First-principles data

Compound	Space group	Method	Heat of formation [eV per atom]
CrFeB4	Pmmn	DFT-r2SCAN	-0.16
Rh4AgIn5	R-3m	DFT-r2SCAN	-0.43
KZn4As3	R-3m	r²SCAN+rVV10	-0.37
W3TeO12	P1	r²SCAN+U	-1.89
NaNi6O12	P-31m	DFT-r2SCAN	-1.02
Fe9Al3S16	P-4m2	DFT-r2SCAN	-0.68
LiMgAlF6	P42nm	DFT-r2SCAN	-3.72
TlBaLaSi3O9	Cc	DFT-r2SCAN	-3.00
Ag2ZnSiO4	I-4	DFT-r2SCAN	-1.60
K4RuF6	R-3c	DFT-r2SCAN	-2.56
MgZr2N3	Pnma	DFT-r2SCAN	-1.74
K3C4S	P-3m1	r²SCAN+rVV10	-0.45
YbTe	P63/mmc	DFT-r2SCAN	-1.78
CaTi2O5	Pmmn	DFT-r2SCAN	-3.38
BeNH	P-3m1	r²SCAN+rVV10	-0.81
C3F	R-3m	rev-vdW-DF2	-0.43